DFT results

α-cristobalite SiO2 (101) with silanol number αOH = 4.9 nm⁻² (single silanols), C atom (in a molecule with no bond to the surface; bonded to 3 H and Si; one of 6 alike) of intact adsorbed SiMe3(NHSiMe3), adsorbate coverage of 0.61 per nm² by PBEsol ΔSCF on r2SCAN+rVV10 geometries (remark: its lab check passed, but had no case like this) → core-level C 1s binding energy (from the vacuum level of the adsorbate-free surface, calibrated to one measured line) 289.44 eV